DFT results

Calculations on WMo2S2Se2Te2 (P3m1) (P3m1 order with 8% unlike pairs) with sX-LDA (remark: doubtful: it includes the strain energy of another functional's geometry) yield a total energy with respect to the P3m1 configuration with 0% unlike-atom pairs of -1.493 meV/atom.
Calculations on trigonal W₃S₂Se₂Te₂ (P3m1) (P3m1 order with 4% unlike pairs) with r2SCAN+D3(BJ) yield a total energy with respect to the P3m1 configuration with 0% unlike-atom pairs of -3.418 meV/atom.